Relaxed structures from a DFT study of an ordered monolayer of the sulfonic acid C8H18O3S (R-SO3H → RSO3* + H*, R = octyl, H* on a surface anion) on bare β-Ga2O3(010)

They can include metastable forms, forms that only their symmetry keeps from distorting, and reference structures, such as a clean host or a free molecule. Many lattices were held, and may come from another functional. Learned potentials proposed many of the starting structures, and made any amorphous part.

A slab (24 C, 24 Ga, 54 H, 45 O and 3 S atoms), relaxed in rev-vdW-DF2 with the first 20 atoms held:
150
Lattice="2.8843 11.8541 0 -5.7975 0 0 0 0 42" pbc="T T F"
O -4.342 0.069 1.014
O -4.298 3.641 1.036
O -1.664 3.983 1
O -1.263 7.878 1
O 1.372 8.219 1.035
O 1.416 11.791 1.014
Ga -4.383 1.8 1.404
Ga -0.049 4.481 1.366
Ga -2.877 7.38 1.366
Ga 1.456 10.06 1.404
Ga -1.458 0.983 2.488
Ga -2.792 4.064 2.471
Ga -0.135 7.796 2.471
Ga -1.469 10.877 2.488
O 0.099 5.854 2.574
O -3.025 6.006 2.574
O 0.068 2.008 2.723
O -2.979 2.07 2.684
O 0.053 9.79 2.684
O -2.995 9.852 2.723
O -1.497 0.018 4.134
O -4.218 3.889 4.14
O -1.626 4.069 4.114
O -1.302 7.795 4.117
O 1.293 7.973 4.15
O -1.428 11.838 4.135
Ga -4.455 1.912 4.249
Ga 0.007 4.91 4.205
Ga -2.933 6.946 4.22
Ga 1.535 9.945 4.251
Ga -1.441 1.041 5.673
O -3.009 2.073 5.694
Ga -2.781 4.057 5.672
O 0.059 5.909 5.743
Ga -0.149 7.807 5.677
O 0.089 9.784 5.713
Ga -1.48 10.821 5.677
O 0.155 1.95 5.759
O -2.976 5.958 5.764
O -3.075 9.909 5.763
O -4.211 3.873 7.22
O -1.528 4.01 7.227
O -1.39 7.817 7.247
O -1.528 0.049 7.257
Ga -4.372 1.904 7.266
Ga 0.054 4.919 7.317
O 1.294 7.983 7.266
Ga 1.464 9.964 7.271
O -1.384 11.824 7.253
Ga -2.978 6.883 7.398
O -3.003 2.161 8.711
Ga -2.701 4.029 8.742
Ga -0.214 7.86 8.727
O 0.094 9.725 8.739
O -3.057 10.104 8.75
Ga -1.524 1.103 8.774
O 0.161 1.793 8.757
Ga -1.372 10.808 8.791
O -3.101 5.816 8.905
O 0.197 6.01 8.861
H 1.225 5.92 9.105
H 0.479 2.427 9.48
H -3.392 9.486 9.464
O -4.83 3.661 10.339
O 1.967 8.134 10.28
O -1.485 3.791 10.37
O -1.368 7.915 10.378
O -1.672 0.176 10.451
O -1.244 11.734 10.454
S -0.216 4.054 11.153
S -2.638 8.112 11.166
S -2.918 0.16 11.32
O -0.123 5.374 11.732
H -2.555 5.828 11.709
H 0.547 9.792 11.748
H -0.145 1.871 12.008
O -2.553 9.322 11.972
O -3.112 1.355 12.091
C -2.814 6.73 12.283
C 0.191 10.617 12.389
C -0.301 2.855 12.482
H -3.892 6.698 12.518
H -0.831 10.373 12.725
H -1.332 2.89 12.868
H -4.064 3.26 13.072
H 2.154 11.099 13.149
H -0.885 7.068 13.172
C -1.929 6.945 13.508
C 1.139 10.928 13.542
C 0.75 3.135 13.553
H -4.845 1.035 14.022
H -1.815 4.835 13.996
H -2.222 7.884 14.007
H 1.347 8.819 13.995
H 0.514 4.084 14.064
H 0.813 11.85 14.055
C -1.99 5.796 14.513
C 1.161 9.765 14.537
C -4.974 1.989 14.565
H -2.876 2.231 15.001
H -3.004 5.729 14.957
H 0.163 9.663 15.008
H -0.138 1.908 15.111
H 0.055 6.058 15.137
H -2.575 9.998 15.128
C -3.829 2.157 15.562
C -0.944 5.986 15.612
C 2.226 9.955 15.614
H -3.617 0.053 16.034
H -3.939 3.118 16.1
H -1.106 6.963 16.108
H 2.087 10.938 16.104
H -0.801 3.899 16.171
H -3.471 7.867 16.192
C -3.735 1.015 16.573
C -0.919 4.882 16.666
C -3.571 8.857 16.678
H -1.631 1.247 17.022
H -4.694 0.933 17.124
H -1.896 4.841 17.187
H 1.172 5.134 17.156
H 1.244 8.842 17.191
H -1.477 9.029 17.193
C -2.591 1.184 17.573
C 0.201 5.075 17.689
C -2.458 9.038 17.71
H -2.702 2.153 18.096
H 0.489 10.945 18.082
H 0.4 2.994 18.239
H 0.076 6.053 18.192
H -2.545 10.041 18.169
H -2.379 6.974 18.357
C -2.507 0.059 18.605
C 0.274 3.971 18.743
C -2.456 7.979 18.813
H -0.39 0.308 19.074
H -3.414 4.238 19.233
H -0.582 11.851 19.154
H -0.692 3.912 19.279
H -3.429 8 19.34
H -0.339 8.155 19.316
C -1.36 0.248 19.597
C -4.39 4.185 19.746
C -1.321 8.181 19.818
H -1.482 1.183 20.17
H -4.522 5.132 20.296
H -1.407 9.159 20.32
H 1.583 11.27 20.317
H -4.337 3.37 20.485
H -1.32 7.401 20.597

A slab (24 C, 24 Ga, 54 H, 45 O and 3 S atoms), relaxed in rev-vdW-DF2 with the first 20 atoms held:
150
Lattice="2.8843 11.8541 0 -5.7975 0 0 0 0 42" pbc="T T F"
O -4.342 0.069 1.014
O -4.298 3.641 1.036
O -1.664 3.983 1
O -1.263 7.878 1
O 1.372 8.219 1.035
O 1.416 11.791 1.014
Ga -4.383 1.8 1.404
Ga -0.049 4.481 1.366
Ga -2.877 7.38 1.366
Ga 1.456 10.06 1.404
Ga -1.458 0.983 2.488
Ga -2.792 4.064 2.471
Ga -0.135 7.796 2.471
Ga -1.469 10.877 2.488
O 0.099 5.854 2.574
O -3.025 6.006 2.574
O 0.068 2.008 2.723
O -2.979 2.07 2.684
O 0.053 9.79 2.684
O -2.995 9.852 2.723
O -1.492 0.033 4.143
O -1.628 4.053 4.113
O -1.303 7.802 4.101
O 1.292 7.981 4.138
O -1.436 11.841 4.144
O -4.22 3.879 4.154
Ga 0.003 4.903 4.213
Ga -2.933 6.955 4.199
Ga -4.459 1.909 4.261
Ga 1.528 9.961 4.251
Ga -0.136 7.803 5.645
Ga -1.439 1.041 5.692
O -3.018 2.056 5.723
Ga -2.784 4.054 5.673
O 0.042 5.893 5.747
O -2.986 5.959 5.732
O 0.086 9.817 5.69
Ga -1.49 10.834 5.698
O 0.158 1.952 5.787
O -3.084 9.918 5.768
O -1.574 4.035 7.241
O -1.374 7.87 7.183
O 1.273 7.989 7.183
O -1.467 0.051 7.295
Ga -4.386 1.897 7.305
O -4.215 3.881 7.257
Ga -2.962 6.977 7.292
Ga 1.443 9.965 7.267
O -1.478 11.804 7.32
Ga 0.026 4.949 7.376
O -3.028 2.078 8.728
Ga -2.792 4.017 8.705
Ga -0.17 7.811 8.661
O -3.018 9.716 8.726
O 0.09 9.755 8.665
Ga -1.507 1.113 8.802
O 0.064 2.093 8.766
O -3.085 5.934 8.835
Ga -1.448 10.688 8.804
O 0.19 6.005 8.857
H -4.106 5.993 9.077
H -3.433 9.33 9.541
H 0.397 2.533 9.585
O -1.22 0.016 10.375
O -1.066 8.063 10.433
O -1.651 11.681 10.44
O -4.145 3.94 10.529
O -1.759 3.901 10.455
O 1.358 8.171 10.648
S 0.021 0.161 11.245
S -2.939 4.103 11.399
S 0.088 8.249 11.415
O 0.135 1.464 11.843
H 0.281 5.969 11.887
H -2.719 1.837 12.005
H -2.808 9.801 11.99
O -2.878 5.334 12.151
O -0.085 9.452 12.212
C 0.013 6.841 12.507
C -3.049 10.755 12.49
C -2.912 2.759 12.579
H -1.048 6.747 12.796
H 1.68 10.734 12.761
H -3.943 2.707 12.965
H -0.888 3.114 13.244
H -3.821 7.191 13.311
H -1.092 11.214 13.276
C -1.893 3.005 13.685
C 0.951 7.047 13.692
C -2.111 11.051 13.659
H 1.109 4.927 14.107
H -1.915 8.942 14.101
H -5.314 0.123 14.166
H -1.726 0.902 14.197
H -2.131 3.958 14.188
H 0.666 7.969 14.229
C -1.887 1.87 14.71
C 0.947 5.867 14.665
C -2.085 9.885 14.652
H -0.046 5.779 15.15
H -3.072 9.787 15.148
H -2.882 1.795 15.193
H -2.78 6.092 15.216
H -0.012 10.137 15.172
H 0.18 2.13 15.283
C -3.762 6.028 15.726
C -0.985 10.063 15.697
C -0.811 2.07 15.777
H -3.895 6.998 16.244
H -0.807 7.963 16.199
H -1.121 11.029 16.222
H -0.959 3.053 16.265
H -3.589 3.932 16.257
H 2.223 11.839 16.355
C -0.921 8.932 16.723
C -0.781 0.974 16.841
C -3.717 4.908 16.766
H 1.18 9.159 17.181
H -4.49 1.223 17.343
H 1.106 4.849 17.29
H -1.626 5.158 17.259
H -1.886 8.87 17.264
H -1.761 0.935 17.358
C 0.217 9.108 17.728
C -2.598 5.105 17.789
C -5.466 1.177 17.868
H 0.11 10.085 18.237
H -2.724 6.088 18.281
H 0.402 7.021 18.268
H 0.207 2.164 18.353
H -2.402 3.03 18.369
H -2.408 10.956 18.454
C 0.291 7.998 18.776
C -5.408 0.089 18.941
C -2.53 4.014 18.857
H -3.39 8.244 19.248
H -0.67 7.947 19.322
H -3.297 0.34 19.433
H -3.498 3.963 19.39
H -0.424 4.298 19.355
H -0.579 0.051 19.475
C 1.436 8.199 19.769
C -4.275 0.309 19.943
C -1.402 4.246 19.863
H 1.316 9.145 20.324
H -1.543 5.198 20.401
H -4.398 1.267 20.475
H 1.488 7.381 20.505
H -1.348 3.439 20.612
H -1.35 11.361 20.697

A slab (24 C, 24 Ga, 54 H, 45 O and 3 S atoms), relaxed in rev-vdW-DF2 with the first 20 atoms held:
150
Lattice="2.8843 11.8541 0 -5.7975 0 0 0 0 42" pbc="T T F"
O -4.342 0.069 1.014
O -4.298 3.641 1.036
O -1.664 3.983 1
O -1.263 7.878 1
O 1.372 8.219 1.035
O 1.416 11.791 1.014
Ga -4.383 1.8 1.404
Ga -0.049 4.481 1.366
Ga -2.877 7.38 1.366
Ga 1.456 10.06 1.404
Ga -1.458 0.983 2.488
Ga -2.792 4.064 2.471
Ga -0.135 7.796 2.471
Ga -1.469 10.877 2.488
O 0.099 5.854 2.574
O -3.025 6.006 2.574
O 0.068 2.008 2.723
O -2.979 2.07 2.684
O 0.053 9.79 2.684
O -2.995 9.852 2.723
O -1.489 0.026 4.142
O -4.219 3.885 4.145
O -1.623 4.061 4.098
O -1.3 7.805 4.106
O -1.434 11.822 4.147
Ga -4.457 1.898 4.248
Ga 0.006 4.911 4.205
Ga -2.929 6.952 4.217
O 1.294 7.978 4.159
Ga 1.538 9.955 4.259
Ga -2.788 4.059 5.646
Ga -1.445 1.044 5.688
O -3.033 2.046 5.688
O 0.049 5.9 5.748
Ga -0.146 7.81 5.664
O 0.114 9.807 5.719
Ga -1.476 10.808 5.699
O 0.154 1.953 5.761
O -2.958 5.971 5.76
O -3.076 9.901 5.78
O -4.234 3.903 7.22
O -1.581 3.901 7.172
O -1.336 7.928 7.21
O -1.447 0.066 7.297
Ga -4.384 1.887 7.26
Ga -0.025 4.864 7.302
O 1.318 7.955 7.288
Ga 1.482 9.976 7.297
O -1.465 11.802 7.299
Ga -2.896 6.931 7.384
O -3.045 2.084 8.663
O 0.085 2.127 8.719
Ga -2.86 4.036 8.664
Ga -0.072 7.875 8.686
O 0.134 9.814 8.725
Ga -1.493 1.181 8.777
O -0.169 5.931 8.836
O -2.978 9.778 8.763
Ga -1.405 10.751 8.818
O -2.765 5.873 8.86
H -1.176 5.86 9.074
H 0.476 2.557 9.522
H -3.311 9.327 9.575
O -1.298 0.161 10.392
O -1.178 8.018 10.423
O -1.725 11.817 10.418
O -1.801 3.738 10.464
O -4.209 3.793 10.467
O 1.202 7.916 10.513
S 2.8 11.7 11.243
S -3.016 3.632 11.362
S -0.015 7.783 11.376
H -2.735 5.904 11.835
H 0.336 2.043 11.924
O -3.135 10.416 11.877
H 0.181 10.041 12.001
O -0.107 6.55 12.124
O -3.01 2.422 12.165
C -0.021 1.145 12.454
C -3.007 5.038 12.463
C -0.075 9.125 12.556
H -1.082 1.302 12.716
H -4.058 5.161 12.776
H -1.133 9.182 12.866
H -1.031 4.669 13.24
H -3.914 0.603 13.31
H 1.887 8.696 13.34
C -2.052 4.814 13.632
C -4.942 0.795 13.652
C 0.867 8.861 13.726
H -4.759 2.903 14.113
H -1.882 6.93 14.063
H -2.431 11.73 14.135
H -2.335 3.889 14.164
H 0.562 7.931 14.235
H 1.082 10.968 14.194
C -2.051 5.987 14.614
C -4.936 1.955 14.654
C 0.886 10.017 14.726
H -0.138 2.048 15.126
H -3.046 6.076 15.095
H -2.874 1.718 15.23
H 0.017 5.759 15.177
H -0.112 10.128 15.194
H -2.858 9.718 15.322
C -3.862 1.787 15.728
C -0.969 5.817 15.68
C 1.947 9.81 15.808
H -3.726 3.892 16.217
H -1.105 4.842 16.189
H -0.816 7.91 16.229
H -4.005 0.823 16.254
H 1.772 8.839 16.311
H -0.744 0.044 16.352
C -3.836 2.926 16.747
C -0.937 6.929 16.729
C 1.997 10.922 16.854
H 1.154 6.699 17.232
H -1.915 6.976 17.249
H -1.742 2.736 17.25
H -4.814 2.978 17.267
H -1.72 10.632 17.367
H 1.017 10.99 17.367
C -2.717 2.778 17.777
C 0.178 6.735 17.757
C -2.695 10.712 17.889
H 0.061 5.746 18.239
H -2.82 1.805 18.296
H -2.574 4.873 18.294
H -5.355 0.938 18.434
H 0.355 8.807 18.356
H -2.844 9.737 18.393
C -2.68 3.902 18.813
C 0.224 7.818 18.835
C -2.614 11.818 18.94
H -0.571 3.694 19.33
H -3.653 3.945 19.338
H -3.474 7.536 19.363
H -0.753 7.86 19.352
H -0.513 11.521 19.449
H -0.67 0.038 19.468
C -1.553 3.731 19.831
C 1.337 7.585 19.857
C -1.492 11.591 19.953
H -1.669 2.791 20.395
H 1.19 6.632 20.39
H -1.644 10.649 20.506
H -1.529 4.56 20.556
H 1.378 8.39 20.608
H -4.318 0.555 20.688

A slab (16 C, 24 Ga, 36 H, 42 O and 2 S atoms), relaxed in rev-vdW-DF2 with the first 20 atoms held:
120
Lattice="2.8843 11.8541 0 -5.7975 0 0 0 0 42" pbc="T T F"
O -4.342 0.069 1.014
O -4.298 3.641 1.036
O -1.664 3.983 1
O -1.263 7.878 1
O 1.372 8.219 1.035
O 1.416 11.791 1.014
Ga -4.383 1.8 1.404
Ga -0.049 4.481 1.366
Ga -2.877 7.38 1.366
Ga 1.456 10.06 1.404
Ga -1.458 0.983 2.488
Ga -2.792 4.064 2.471
Ga -0.135 7.796 2.471
Ga -1.469 10.877 2.488
O 0.099 5.854 2.574
O -3.025 6.006 2.574
O 0.068 2.008 2.723
O -2.979 2.07 2.684
O 0.053 9.79 2.684
O -2.995 9.852 2.723
O -1.5 0.017 4.15
O -4.227 3.882 4.117
O -1.608 4.069 4.069
O -1.295 7.803 4.117
Ga 0.012 4.924 4.204
Ga -2.928 6.961 4.209
O 1.301 7.992 4.171
O -1.432 11.814 4.154
Ga -4.471 1.881 4.272
Ga 1.55 9.963 4.277
Ga -2.807 4.028 5.557
Ga -1.478 1.027 5.713
O -3.036 2.061 5.693
O 0.072 5.924 5.743
O -2.975 5.95 5.735
Ga -0.137 7.825 5.666
Ga -1.465 10.842 5.729
O 0.13 1.925 5.759
O 0.102 9.788 5.758
O -3.063 9.916 5.81
O -4.237 3.882 7.114
O -1.548 4.012 7.083
O -1.515 0.067 7.331
Ga 0.02 4.9 7.301
O -1.356 7.77 7.255
O 1.329 7.958 7.326
O -1.411 11.844 7.325
Ga -4.547 1.908 7.389
Ga -2.955 6.862 7.368
Ga 1.528 9.989 7.354
Ga -2.825 3.997 8.441
Ga -0.165 7.846 8.702
O 0.162 9.721 8.747
Ga -1.419 1.243 8.806
O -3.006 2.219 8.805
O 0.061 2.222 8.778
O -2.931 9.969 8.809
O -3.048 5.75 8.88
O 0.183 5.929 8.896
Ga -1.295 10.818 8.857
H 1.187 5.848 9.128
H -3.185 9.354 9.559
O -1.624 0.205 10.424
O -1.001 8.008 10.45
O -1.201 11.794 10.474
O -3.454 8.041 10.595
H -2.216 5.499 10.836
S -2.841 0.201 11.328
S -2.211 7.767 11.347
H 0.392 9.782 11.565
C -2.15 6.04 11.789
H -0.801 3.616 11.903
H 0.001 5.985 12.005
O -3.005 1.381 12.127
C 0.204 10.584 12.299
H -3.072 5.859 12.369
C -0.894 5.68 12.579
O -2.059 8.539 12.56
H -0.812 10.431 12.696
C -0.853 4.175 12.858
H 2.261 10.67 12.98
H -4.524 3.954 13.232
H 0.316 1.658 13.272
H -1.802 3.866 13.337
H 1.116 8.449 13.388
C 1.248 10.589 13.409
H -0.878 6.245 13.527
C 0.316 3.765 13.756
H 1.094 11.446 14.085
C 0.255 2.296 14.174
C 1.103 9.25 14.15
H -3.54 6.895 14.52
H -0.734 2.094 14.633
H 0.101 9.2 14.619
H -1.463 11.666 14.623
H -3.454 2.138 14.714
H 0.322 4.404 14.66
H -2.628 9.241 14.793
C -4.44 1.901 15.157
C -3.612 8.936 15.187
C -4.477 0.421 15.537
H -2.317 4.991 15.468
C -3.58 7.434 15.488
H -5.482 0.167 15.926
H -1.46 7.319 15.886
H 1.265 7.128 15.964
H -4.528 2.517 16.074
H 2.016 9.512 16.116
H -2.406 0.285 16.217
C -2.405 6.964 16.343
C -2.357 5.439 16.479
C -3.421 0.036 16.572
H -0.559 10.812 16.798
H -3.304 5.083 16.927
H -0.218 5.263 16.875
C -1.177 4.935 17.309
H -2.454 7.427 17.347
H -1.16 3.835 17.362
H -3.579 0.581 17.518
H -1.222 5.322 18.34

A slab (16 C, 24 Ga, 36 H, 42 O and 2 S atoms), relaxed in rev-vdW-DF2 with the first 20 atoms held:
120
Lattice="2.8843 11.8541 0 -5.7975 0 0 0 0 42" pbc="T T F"
O -4.342 0.069 1.014
O -4.298 3.641 1.036
O -1.664 3.983 1
O -1.263 7.878 1
O 1.372 8.219 1.035
O 1.416 11.791 1.014
Ga -4.383 1.8 1.404
Ga -0.049 4.481 1.366
Ga -2.877 7.38 1.366
Ga 1.456 10.06 1.404
Ga -1.458 0.983 2.488
Ga -2.792 4.064 2.471
Ga -0.135 7.796 2.471
Ga -1.469 10.877 2.488
O 0.099 5.854 2.574
O -3.025 6.006 2.574
O 0.068 2.008 2.723
O -2.979 2.07 2.684
O 0.053 9.79 2.684
O -2.995 9.852 2.723
O -1.619 4.04 4.095
O -1.297 7.811 4.099
O 1.307 7.998 4.149
O -1.489 0.034 4.151
O -4.227 3.856 4.157
Ga 0.006 4.901 4.187
Ga -2.925 6.964 4.188
O -1.435 11.832 4.155
Ga -4.471 1.885 4.271
Ga 1.544 9.972 4.297
Ga -2.783 4.025 5.631
Ga -0.126 7.854 5.642
Ga -1.439 0.99 5.732
O -3.006 2.035 5.74
O -2.983 5.937 5.7
O 0.058 5.922 5.695
O 0.091 9.83 5.735
Ga -1.475 10.85 5.737
O 0.16 1.912 5.823
O -3.084 9.958 5.823
O -4.178 3.859 7.209
O -1.508 3.992 7.168
Ga 0.078 4.907 7.242
Ga -3.014 7.004 7.226
O -1.398 7.83 7.163
O 1.23 7.994 7.185
Ga -4.363 1.897 7.329
O -1.523 0.049 7.366
O -1.38 11.821 7.369
Ga 1.532 9.929 7.467
Ga -2.658 4.133 8.639
O -3.165 5.94 8.731
Ga -0.292 7.716 8.674
Ga -1.545 1.146 8.84
O -2.996 2.272 8.846
O 0.256 5.938 8.755
Ga -1.508 10.604 8.809
O 0.114 2.007 8.88
H -4.306 5.951 8.886
O 0.014 9.557 8.885
O -3.077 9.794 8.888
H -5.153 1.826 9.687
O -1.605 4.591 10.264
O -1.274 7.169 10.423
O -1.219 11.752 10.411
O -1.646 0.227 10.495
S -1.643 5.868 11.103
H 0.255 9.569 11.185
S -2.901 0.012 11.326
H 0.612 5.544 11.632
O -2.897 6.005 11.815
C 0.256 10.262 12.043
C -0.308 5.541 12.239
H 2.406 10.333 12.162
O -3.099 1.02 12.33
H -0.684 3.415 12.274
H 1.606 8.008 12.695
H -0.638 10.085 12.666
C 1.554 10.167 12.844
H -0.281 6.417 12.909
C -0.494 4.228 12.997
H -4.169 3.861 13.163
C 1.648 8.779 13.485
H -1.388 4.291 13.642
H -2.005 8.567 13.636
H 1.583 10.953 13.62
H 0.384 1.759 13.76
C 0.744 3.88 13.827
H 0.765 8.623 14.135
H -3.115 6.416 14.35
C -2.882 8.558 14.312
C 0.615 2.526 14.525
H -3.047 2.253 14.587
H 0.935 4.676 14.572
H -4.177 0.012 14.871
H -2.743 9.396 15.024
C -2.921 7.23 15.072
H -0.245 2.541 15.223
H -0.78 6.9 15.164
C -3.909 2.114 15.265
H -1.794 0.375 15.576
C -3.925 0.659 15.735
H -3.781 7.243 15.77
H -1.925 4.772 15.87
C -1.646 6.915 15.856
H 0.036 9.933 15.883
H -3.743 2.785 16.13
C -2.59 0.199 16.324
H -4.733 0.507 16.478
C -1.717 5.579 16.597
H -1.44 7.728 16.58
H 0.432 5.213 16.71
C 0.291 10.582 16.738
H 1.273 10.26 17.12
H -2.332 0.832 17.193
H -2.582 5.595 17.287
C -0.444 5.252 17.378
H -0.456 10.392 17.527
H -0.519 4.278 17.887
H -0.242 6.017 18.146

A slab (16 C, 24 Ga, 36 H, 42 O and 2 S atoms), relaxed in rev-vdW-DF2 with the first 20 atoms held:
120
Lattice="2.8843 11.8541 0 -5.7975 0 0 0 0 42" pbc="T T F"
O -4.342 0.069 1.014
O -4.298 3.641 1.036
O -1.664 3.983 1
O -1.263 7.878 1
O 1.372 8.219 1.035
O 1.416 11.791 1.014
Ga -4.383 1.8 1.404
Ga -0.049 4.481 1.366
Ga -2.877 7.38 1.366
Ga 1.456 10.06 1.404
Ga -1.458 0.983 2.488
Ga -2.792 4.064 2.471
Ga -0.135 7.796 2.471
Ga -1.469 10.877 2.488
O 0.099 5.854 2.574
O -3.025 6.006 2.574
O 0.068 2.008 2.723
O -2.979 2.07 2.684
O 0.053 9.79 2.684
O -2.995 9.852 2.723
O -4.224 3.886 4.121
O -1.605 4.069 4.061
O -1.302 7.804 4.109
O -1.496 0.021 4.151
Ga 0.014 4.924 4.201
Ga -2.933 6.954 4.218
O 1.299 7.988 4.176
O -1.43 11.807 4.156
Ga -4.468 1.876 4.27
Ga 1.556 9.965 4.278
Ga -2.798 4.027 5.553
Ga -1.475 1.04 5.711
O -3.046 2.057 5.69
O 0.073 5.926 5.742
Ga -0.152 7.827 5.654
Ga -1.453 10.833 5.732
O 0.138 1.929 5.758
O -2.952 5.953 5.755
O 0.122 9.785 5.762
O -3.054 9.909 5.808
O -1.537 3.926 7.043
O -4.226 3.911 7.135
O -1.346 7.853 7.232
O -1.507 0.071 7.322
Ga 0.005 4.87 7.278
O -1.399 11.84 7.321
Ga -4.535 1.904 7.386
Ga -2.902 6.861 7.401
O 1.361 7.924 7.377
Ga 1.547 9.993 7.353
Ga -2.816 3.988 8.433
Ga -0.118 7.863 8.682
Ga -1.409 1.245 8.796
O -3.004 2.21 8.794
O 0.072 2.221 8.774
O 0.187 9.733 8.756
O -2.926 9.999 8.809
O -2.706 5.74 8.897
O -0.061 5.9 8.876
Ga -1.28 10.82 8.857
H -1.037 5.784 9.145
H -3.2 9.39 9.558
O -1.623 0.22 10.421
O -1.059 7.955 10.408
O -1.196 11.786 10.481
O -3.51 8.106 10.57
H -2.585 5.539 11.055
S -2.84 0.237 11.322
S -2.267 7.843 11.327
H 0.398 9.826 11.645
H -0.149 5.907 11.801
C -2.296 6.156 11.916
O -3.013 1.441 12.083
H -1.131 3.623 12.102
C 0.231 10.661 12.348
C -0.96 5.747 12.535
O -2.072 8.697 12.479
H -3.117 6.139 12.654
H -0.77 10.527 12.786
H 2.311 10.782 12.941
H -4.623 3.993 13.016
C -0.974 4.282 12.978
H 0.243 1.745 13.385
H -0.746 6.4 13.4
C 1.317 10.725 13.416
H 1.171 8.588 13.527
H -1.838 4.106 13.647
C 0.312 3.881 13.701
H 1.188 11.619 14.047
C 0.281 2.45 14.237
C 1.207 9.433 14.24
H 0.484 4.582 14.542
H -3.383 2.31 14.567
H -2.488 9.4 14.728
H -1.379 11.847 14.742
H -0.653 2.299 14.813
H -3.556 7.072 14.774
H 0.237 9.422 14.772
C -4.318 2.117 15.126
C -3.447 9.174 15.223
C -4.316 0.669 15.617
C -3.434 7.709 15.673
H -2.302 5.21 15.757
H -1.286 7.518 15.766
H -4.311 2.799 15.999
H -5.282 0.447 16.109
H -2.193 0.595 16.127
H 2.274 9.845 16.098
H 1.48 7.503 16.308
C -2.163 7.268 16.396
C -3.171 0.363 16.582
H 0.016 5.502 16.731
C -2.15 5.767 16.702
H -0.275 11.156 16.881
H -3.015 5.517 17.342
H -2.039 7.841 17.336
C -0.859 5.293 17.369
H -3.257 0.969 17.499
H -0.879 4.209 17.565
H -0.697 5.807 18.331

A slab (8 C, 24 Ga, 18 H, 39 O and 1 S atoms), relaxed in rev-vdW-DF2 with the first 20 atoms held:
90
Lattice="2.8843 11.8541 0 -5.7975 0 0 0 0 42" pbc="T T F"
O -4.342 0.069 1.014
O -4.298 3.641 1.036
O -1.664 3.983 1
O -1.263 7.878 1
O 1.372 8.219 1.035
O 1.416 11.791 1.014
Ga -4.383 1.8 1.404
Ga -0.049 4.481 1.366
Ga -2.877 7.38 1.366
Ga 1.456 10.06 1.404
Ga -1.458 0.983 2.488
Ga -2.792 4.064 2.471
Ga -0.135 7.796 2.471
Ga -1.469 10.877 2.488
O 0.099 5.854 2.574
O -3.025 6.006 2.574
O 0.068 2.008 2.723
O -2.979 2.07 2.684
O 0.053 9.79 2.684
O -2.995 9.852 2.723
O -1.502 0.027 4.147
O -4.235 3.872 4.146
O -1.616 4.055 4.079
O -1.324 7.817 4.078
O -1.426 11.824 4.148
Ga 0.003 4.92 4.222
Ga -2.942 6.944 4.213
O 1.295 7.996 4.151
Ga -4.482 1.887 4.282
Ga 1.557 9.974 4.262
Ga -2.798 4.018 5.592
Ga -0.155 7.835 5.59
Ga -1.486 1.013 5.721
O -3.05 2.043 5.733
O -2.971 5.94 5.739
O 0.113 9.814 5.744
Ga -1.454 10.867 5.729
O 0.137 1.873 5.795
O 0.042 5.935 5.751
O -3.06 9.963 5.794
O -1.545 3.965 7.106
O -1.393 7.932 7.141
O -4.271 3.896 7.164
O 1.371 7.985 7.201
O -1.557 0.034 7.348
Ga 1.519 9.962 7.308
Ga -4.537 1.922 7.422
Ga -0.01 4.959 7.38
Ga -2.907 6.871 7.371
O -1.4 11.805 7.368
Ga -2.848 4.117 8.47
Ga -0.07 7.723 8.478
Ga -1.473 1.268 8.772
O 0.088 2.098 8.85
Ga -1.318 10.7 8.839
O -3.008 2.298 8.864
O -2.931 5.867 8.904
O -0.009 5.981 8.905
O 0.129 9.563 8.861
O -2.987 9.864 8.86
H 2.288 9.995 9.682
O -1.679 0.127 10.375
O -1.234 11.658 10.482
H -4.931 2.096 10.892
H -3.54 8.182 11.039
H -0.559 4.105 11.058
H -2.054 6.091 11.136
H -0.995 8.335 11.146
S -2.873 0.078 11.313
H -2.436 2.381 11.374
H 0.472 6.309 11.445
H -3.893 4.287 11.501
C -4.536 2.262 11.908
C -3.01 8.585 11.92
H -2.997 9.687 11.864
C -3.103 1.743 11.971
C -1.602 8.001 12.015
C -0.171 4.36 12.064
C -1.593 6.474 12.066
C -4.568 3.764 12.207
C -0.194 5.88 12.217
O 0.205 10.985 12.372
H -5.175 1.706 12.618
H -0.852 3.896 12.805
H -3.613 8.32 12.804
H -2.234 6.136 12.904
H -1.083 8.42 12.897
H -2.706 1.672 12.996
H -4.173 3.973 13.22
H 0.232 6.165 13.199
